HgSe2Te2Zn3 (space group Pmm2), V_Te^0 (next to 2 Hg and 2 Zn), 32-atom simulation cell, with respect to the elemental phases by SCAN (remark: doubtful: it includes the strain energy of another functional's geometry) -> defect formation enthalpy ΔH_f 1.29 eV
Ge2Si3 (space group C2/m), V_Si^0 (site 2 of 3), Si-rich case, periodic cell with 30 atoms by LDA (remark: doubtful: it includes the strain energy of another functional's geometry) -> defect formation enthalpy ΔH_f 2.28 eV
Al5P4As (space group R3m), neutral P vacancy (site 1 of 4), 30-atom cell, from the pure elements by LDA -> defect formation enthalpy ΔH_f 4.21 eV
Ta2WMoSe8 (space group Pmm2), neutral Ta vacancy (site 2 of 2), 24-atom cell, from the pure elements by PBE+D3(BJ) -> defect formation enthalpy ΔH_f 4.80 eV